Computed values

When Ti2ZrMoSi4 in Pm (+2.4% axial strain in the [100] direction) is calculated with LDA, the density of states within about 0.2 eV of the Fermi energy is 0.515 states/eV per atom, the strain energy is 7.104 meV atom⁻¹ and the applied uniaxial stress (σ > 0 for tension) is 6.408 GPa.

When Ni2GeSi in Pmc21 (+1.2% biaxial strain in the (001) plane) is calculated with rev-vdW-DF2, the average volume per atom is 13.1 Å³ per atom.

When LiNbO3-type InFeO3 is calculated with r²SCAN (remark: not the ground state), the unit-cell parameter a is 5.302 Å, the unit-cell parameter c is 14.14 Å, the density ρ is 6.330 g/cm³ and the avg. NN distance rNN is 1.978 Å.

When rhombohedral BaTiO3 (-1.5% (0001) biaxial strain) is calculated with PBEsol, the out-of-plane strain ε⊥ for the (0001) orientation is 0.530 %.

We ran RPBE on BaSrHf2O6 in P4/mmm (+2% strain along [110], no Poisson relaxation) and found that its electron effective mass m* is 0.51 m_0.

When EuIr3Ga2 in P6/mmm is calculated with PBE+U, the unit-cell parameter a is 5.611 Å and the unit-cell parameter c is 3.965 Å.

We ran SevenNet-0 (machine-learned potential) on Na3Cl2Br in P-6m2 and found that its lowest zone-centre optic mode frequency (negative when imaginary) is 52.47 cm^-1.

We ran PBE on VN in P63/mmc and found that its enthalpy of formation is -1.08 eV/atom. Measurements on VN (Fm-3m) find a formation enthalpy of -52 kcal/mol (298 K).

We ran PET-OMat-S (machine-learned potential) on PtPd2NiGe4 in Pm (remark: without LO-TO splitting) and found that its maximum zone-center phonon frequency (no LO-TO splitting) is 243 cm^-1.

We ran PBE on MnOsPtGa in R3m (+3% axial strain in the [0001] direction) and found that its net magnetic moment μ is 0.00 μB/atom.

When LiPtF6 in R-3 is calculated with LDA, the density of states within about 0.2 eV of the Fermi energy is 0.957 states/eV per atom.

When ScInN2 in R-3m is calculated with r²SCAN (remark: without LO-TO splitting), the maximum zone-center phonon frequency (no LO-TO splitting) is 627 cm^-1.